Calculated properties

Within rev-vdW-DF2, solid Cd2(S2CNEt2)4 (molecular crystal, space group P21/c, 2 formula units per primitive cell) is found to have a density of 1.708 g/cm³, a lattice constant along the unique axis of 10.741 Å and a lowest optical phonon wavenumber at Γ of 22 cm-1.

Within RPBE//rev-vdW-DF2, the elementary step cyclo[C(CH2CH3)(SiCl3)CHCHCHCH]* → C5H4Et* + SiCl3* on the silicon-terminated NiSi2(111) surface (remark: the reactant is unbound in this method, so this means little) is found to have an activation barrier from the adsorbed reactant of 1.20 eV.

Within r2SCAN+rVV10, the reaction BCl3(g) → BCl2* + Cl* (dissociative adsorption) at the two atoms of one dimer (bare Ge and bare Ge) on otherwise H-covered Si(001)-2×1 (2.36 nm² cell) (remark: not checked against measurements) is found to have a reaction energy (from the separated reactants to the product) of -1.63 eV.

Within GGA-PBEsol, interstitial P in diamond-cubic Ge (space group Fd-3m) (in the lowest form on its migration path) (remark: a rival form or path lies close; the same calculation in r2SCAN missed its lab check) is found to have a lowest principal value of the elastic dipole (positive if it expands the crystal) (charge +1, Fermi level at the valence band top) of 6.7 eV, a middle principal value of the elastic dipole (positive if it expands the crystal) (charge +1, Fermi level at the valence band top) of 8.9 eV and a highest principal value of the elastic dipole (positive if it expands the crystal) (charge +1, Fermi level at the valence band top) of 15.9 eV.

a shorted capacitor of wurtzite GaN (0001) between Mo-ended MoN(0001) electrodes (8 cation planes thick, NiAs-type MoN strained to fit the film, single domain) was studied in PBEsol on r2SCAN+rVV10 geometries (remark: not checked against measurements; an interface reacted; carriers spilled into the film in r2SCAN+rVV10, so barriers and fields reflect a pinned band edge, not the interface), where its out-of-plane electric field in the film (negative if it opposes the polarization) equals 2.9 MV/cm.

the gas-phase reaction Ga(CH2SiMe3)Cl2 → GaCl2 + CH2SiMe3 was studied in CCSD(T)//PBE0-D3(BJ) (remark: not checked against measurements), where its bond dissociation enthalpy at 298 K equals 329.7 kJ/mol.

A Ga atom (neighbours O at 1.83, 1.83, 1.84 and 1.85 Å; nearest metal In at 3.04 Å; 4.77 Å from the defect) at an O vacancy (charge +1; the missing O was bonded to 1 Ga and 2 Zn; nearest metals Ga at 1.6 Å, Zn at 1.9 Å, Ga at 3.0 Å, Zn at 3.2 Å and Ga at 3.7 Å) in amorphous InGaZnO4 of low density (5.53 g/cm³) was studied in HSE06 on r2SCAN geometries (remark: not checked against measurements; a learned potential made the glass; this method's Ga and In couplings were 30 to 70% too small in two measured radicals; the isotropic part lacks core polarization; this form is never the stable one in HSE06), where its isotropic ⁶⁹Ga hyperfine coupling equals 22.7 MHz, its principal ⁶⁹Ga hyperfine value (smallest in size) equals 21.0 MHz, its principal ⁶⁹Ga hyperfine value (middle in size) equals 21.2 MHz and its principal ⁶⁹Ga hyperfine value (largest in size) equals 25.9 MHz.

OH adlayer/ε-TaN(10-11) (N-terminated) (supercell area of 1.12 nm²) was studied in rev-vdW-DF2 (remark: not checked against measurements; the surface itself rearranges; at best metastable in rev-vdW-DF2; a forced packing, past saturation), where its mean formation energy per adsorbate (14.3 per nm², against H2O(g) and H2(g)) equals -0.90 eV.

Within HSE06-D3(BJ)//r2SCAN+rVV10, the reaction HfI3* + F* + SiI4(g) → HfI4* + SiFI3(g) at a top Hf atom (originally bonded to 5 F and 1 O) on F-covered amorphous HfO2 (6.7 F atoms/nm²) (1.19 nm² supercell) (remark: not checked against measurements; a state may be metastable; one patch of a glass that a learned potential made; the surface is metastable, as it has a lower form) is found to have a reaction energy of the ligand's uptake of -0.45 eV.

the vapor-phase ligand metathesis of TiI4 with AlCl3 giving TiClI3 and AlCl2I was studied in r2SCAN-D4//ωB97X-D3(BJ) (remark: not checked against measurements), where its reaction enthalpy at 298 K equals 2.2 kJ/mol.

Within r²SCAN, F on O's site in rutile GeO2 (space group P42/mnm) (charge +1) (remark: such values missed their lab check) is found to have an initial-state Ge 2p binding-energy shift from the perfect crystal (mean over 2 atoms 2.0 Å from the defect's centre) of 0.72 eV, an initial-state Ge 2p binding-energy shift from the perfect crystal (one atom 2.1 Å from the defect's centre) of 0.57 eV, an initial-state O 1s binding-energy shift from the perfect crystal (one atom 2.4 Å from the defect's centre) of 0.70 eV, an initial-state O 1s binding-energy shift from the perfect crystal (mean over 4 atoms 2.6 Å from the defect's centre) of 0.42 eV, an initial-state O 1s binding-energy shift from the perfect crystal (mean over 4 atoms 2.7 Å from the defect's centre) of 0.43 eV and an initial-state O 1s binding-energy shift from the perfect crystal (mean over 2 atoms 2.9 Å from the defect's centre) of 0.37 eV.

Substitutional N on the O site (N_O) in rutile SnO2 (space group P4_2/mnm) (charge +3, spin 1, about C1 symmetry, nucleus: N with 1 O at 1.27 Å and 1 Sn at 2.22 Å, part of the defect and with the most spin) was studied in HSE (remark: this charge is never the stable one), where its net p spin on the atom (in its PAW sphere) equals 0.867 electrons.